According to DFT-LDA, HfO2 in the centrosymmetric, antipolar orthorhombic Pbca structure (clamped to the polar phase's (111) plane at +3% biaxial strain, in its own lowest orientation) (remark: not checked against measurements) has a min(a_pc, b_pc, c_pc) of 5.027 angstrom, an intermediate pseudo-cubic cell parameter of 5.055 angstrom and a long-axis lattice parameter of the pseudocubic cell of 5.240 angstrom.

At the DFT-LDA level, P21/c ZrO2 (clamped to the polar phase's (001) plane at +1% biaxial strain, in its own lowest orientation) (remark: not checked against measurements) shows a min(a_pc, b_pc, c_pc) of 5.066 angstrom, an intermediate pseudo-cubic cell parameter of 5.192 angstrom and a long-axis lattice parameter of the pseudocubic cell of 5.266 angstrom.

At the DFT-LDA level, HfO2 + 6.25 at.% Al (cation basis), orthorhombic Pbca, antipolar, with 1.56% of O sites empty to balance the dopant charge (clamped to the polar phase's (001) plane at -1% biaxial strain, in its own lowest orientation, one quasi-random Hf30Al2O63 cell) (remark: not checked against measurements) shows a min(a_pc, b_pc, c_pc) of 4.909 angstrom, an intermediate pseudo-cubic cell parameter of 5.002 angstrom and a long-axis lattice parameter of the pseudocubic cell of 5.115 angstrom.

At the DFT (r2SCAN) level, P21/c Hf0.5Zr0.5O2 (clamped to the polar phase's (001) plane at 0% biaxial strain, in its own lowest orientation, one quasi-random Hf16Zr16O64 cell) (remark: not checked against measurements) shows a min(a_pc, b_pc, c_pc) of 5.051 angstrom, an intermediate pseudo-cubic cell parameter of 5.267 angstrom and a long-axis lattice parameter of the pseudocubic cell of 5.294 angstrom.

According to DFT-LDA, Al-doped monoclinic ZrO2 (P21/c) with 6.25% of cation sites doped, charge-compensating O vacancies on 1.56% of O sites and uncompensated O vacancies on a further 1.56% (stress-free, one quasi-random Zr30Al2O62 cell) (remark: not checked against measurements) has a min(a_pc, b_pc, c_pc) of 5.083 angstrom, an intermediate pseudo-cubic cell parameter of 5.140 angstrom and a long-axis lattice parameter of the pseudocubic cell of 5.228 angstrom.

At the DFT-LDA level, tetragonal ZrO2:Y,Mo (P42/nmc, 12.5% Y and 6.25% Mo relative to all cations) (stress-free, one quasi-random Zr26Y4Mo2O64 cell) (remark: not checked against measurements) shows a min(a_pc, b_pc, c_pc) of 5.058 angstrom, an intermediate pseudo-cubic cell parameter of 5.085 angstrom and a long-axis lattice parameter of the pseudocubic cell of 5.121 angstrom.

According to DFT (PBEsol), Zn-doped, O-deficient tetragonal ZrO2 (P42/nmc) with Zn on 6.25% of cation sites and compensating vacancies on 3.12% of O sites (stress-free, one quasi-random Zr30Zn2O62 cell) (remark: not checked against measurements) has a min(a_pc, b_pc, c_pc) of 5.070 angstrom, an intermediate pseudo-cubic cell parameter of 5.076 angstrom and a long-axis lattice parameter of the pseudocubic cell of 5.159 angstrom.

According to DFT (PBEsol), titanium-doped tetragonal-phase Hf0.5Zr0.5O2 (P42/nmc), doping level 6.25% of cation sites (clamped to the polar phase's (111) plane at -2% biaxial strain, in its own lowest orientation, one quasi-random Hf15Zr15Ti2O64 cell) (remark: not checked against measurements; the tetragonal cell is distorted, and is tetragonal only on average) has a min(a_pc, b_pc, c_pc) of 5.074 angstrom, an intermediate pseudo-cubic cell parameter of 5.097 angstrom and a long-axis lattice parameter of the pseudocubic cell of 5.243 angstrom.